Calculations on MgCoNi2C (P4/mmm) with DFT (PBEsol) yield a density of states within about 0.2 eV of the Fermi level of 0.695 states/eV per atom, a shear modulus (Hill average) of 91.67 GPa, a Young's modulus (Hill average) of 238.9 GPa, an elastic constant C11 of 358.7 GPa, an elastic constant C12 of 120.0 GPa and an elastic constant C13 of 107.7 GPa.
Calculations on GdNi2B2C (I4/mmm) with PBEsol+U yield a density of states within about 0.2 eV of the Fermi level of 0.431 states/eV per atom, a spin polarisation near the Fermi level of 3.90 % and a largest spin moment on one atom of 6.885 μB.
With PBEsol+SOC, we obtain for FeRh3Al2 (P4/mmm) (+3% uniaxial strain along [100]) a density of states within about 0.2 eV of the Fermi level of 0.564 states/eV per atom, a largest spin moment on one atom of 3.144 μB and a largest orbital moment on one atom, in size of 0.067 μB.
Calculations on SrAuCuGe2 (I-4m2) (+2.25% biaxial strain in the (001) plane) with DFT-LDA yield a density of states within about 0.2 eV of the Fermi level of 0.313 states/eV per atom, an energy relative to the unstrained cell of 7.119 meV/atom and a mean in-plane stress, positive in tension of 2.775 GPa.